Calculations on ErMn3Ni4O12 (space group No. 204) with PBE+U yield a volume of 10.0 Å³ per atom.